First-principles data

When Fe7Al2Ga2 (P-6m2) is calculated with DFT (PBE), the magnetic moment is 1.31 Bohr magnetons per atom. We ran DFT-LDA on Li3Co4O4F3 (I4/mmm) and found that its magnetic moment is 0.84 Bohr magnetons per atom. When Mg3EuGe3 (Cmcm) is calculated with PBE+U, the magnetic moment is 1.01 Bohr magnetons per atom. We ran DFT (PBEsol) on VMnAg5 (Cm) (+3.38% [010]/[001] shear strain) (remark: not the ground state) and found that its magnetic moment is 0.94 Bohr magnetons per atom.